DFT results

crystal & system & theory & remark & share of the conduction band edge on Ce [%] & spin splitting of the conduction band edge (minority minus majority) [eV] \\
\hline
MgZnO2 (Pmc2₁) with Ce replacing 3.12% of the Zn atoms, a dopant density of 6.6×10²⁰ cm⁻³ & neutral dopants arranged periodically in an ordered alloy, fixed undoped r2SCAN cell, without spin-orbit interaction & r2SCAN & not checked against measurements; its carriers are neither clearly free nor bound & 2.4 & 0.011 \\
In2O3 (Ia-3) doped with cerium to 9.5×10²⁰ cm⁻³ (3.12% of the indium sites) & dopants: neutral and periodic, site neighbors: 6 O, lattice: undoped r2SCAN, site symmetry: 2, SOC: off & r2SCAN & not checked against measurements; another form is close in energy, and other methods may prefer it; dopant states pin the Fermi level, so the carrier count is an estimate & 0.5 & 0.001 \\